Computed values

We ran HSE06@PBE on BeZnO<sub>2</sub> (#31) and found that its calculated bandgap energy is 4.1 eV. When hcp yttrium (+1.5% strain along [11-20], no Poisson relaxation) is calculated with r2SCAN+rVV10, the electronic density of states near the Fermi level (within about 0.2 eV) is 1.853 states/eV per atom, the Fermi velocity averaged over the Fermi surface is 2.826 10⁵ m/s, the strain energy is 1.693 meV atom⁻¹ and the uniaxial normal stress (compression negative) is 1.159 GPa. When W<sub>3</sub>NbS<sub>5</sub>Se<sub>3</sub> (#156) is calculated with r2SCAN, the electronic density of states near the Fermi level (within about 0.4 eV) is 0.224 states/eV per atom. When SnGe<sub>3</sub>Si<sub>2</sub>N<sub>8</sub> (#6) (-1.5% uniaxial deformation along [100]) is calculated with PBEsol (remark: doubtful), the hole effective mass (harmonic mean over directions) is 1.603 m_e. When SrCd<sub>2</sub>F<sub>6</sub> (#164) (cell parameters taken from SrCa<sub>2</sub>F<sub>6</sub>) is calculated with HSE06@PBE, the calculated minimum direct energy gap is 6.144 eV. We ran r2SCAN on AgInAsCl (#156) (under biaxial strain of +2% in the (0001) plane) and found that its average volume per atom is 29 Å^3/atom. We ran HSE06@PBE on Rb<sub>2</sub>TaNbO<sub>6</sub> (#225) and found that its calculated bandgap energy is 3.6 eV. We ran PBEsol on CeYCo<sub>6</sub>B<sub>4</sub> (#191) and found that its electronic density of states near the Fermi level (within about 0.4 eV) is 0.584 states/eV per atom.